Computed values

Q: What does HSE06 with spin-orbit coupling give for BaGeLi<sub>2</sub>Se<sub>4</sub> (I-42m)?
A: The HSE06 spin-splitting energy ΔE at the CBM is 0.000 meV, the energy gap E<sub>g</sub> from the HSE06 hybrid functional with spin–orbit interaction is 2.29 eV, the HSE06 VB-edge uniaxial spin fraction is 50 %, the VBM spin splitting (HSE06) is 3 meV, the HSE06 conduction-band-edge Rashba constant is 0.04 eV Å and the HSE06 Rashba coefficient α<sub>R</sub> at the VBM is 0.13 eV Å.
Measurements on BaGeLi2Se4 (I-42m) find a band gap of 2.4 eV (tetragonal).

Task: estimate the HSE06 with spin-orbit coupling result for Ba<sub>2</sub>BiF<sub>4</sub> (R3m).
Answer: HSE06 spin-splitting energy ΔE at the CBM 0.000 meV and HSE06 conduction-band-edge Rashba constant 0.00 eV Å

Task: estimate the HSE06 with spin-orbit coupling result for HSScSe (Cmc2<sub>1</sub>).
Answer: HSE06 spin-splitting energy ΔE at the CBM 0.000 meV, energy gap E<sub>g</sub> from the HSE06 hybrid functional with spin–orbit interaction 1.75 eV, VBM spin splitting (HSE06) 0.000 meV, HSE06 Rashba coefficient α<sub>R</sub> at the VBM 0.02 eV Å, difference between the minimum direct gap and the fundamental gap (HSE06+SOC) 0.59 eV and valley splitting Δ<sub>v</sub> of the valence band edge at the HSE06 level 0.000 meV

Q: What does HSE06 with spin-orbit coupling give for Bi<sub>2</sub>F<sub>4</sub>Te (R3m)?
A: The HSE06 spin-splitting energy ΔE at the CBM is 368 meV, the energy gap E<sub>g</sub> from the HSE06 hybrid functional with spin–orbit interaction is 1.18 eV, the VBM spin splitting (HSE06) is 0.000 meV, the HSE06 Rashba coefficient α<sub>R</sub> at the VBM is 0.00 eV Å, the difference between the minimum direct gap and the fundamental gap (HSE06+SOC) is 0.29 eV and the valley splitting Δ<sub>v</sub> of the valence band edge at the HSE06 level is 0.000 meV.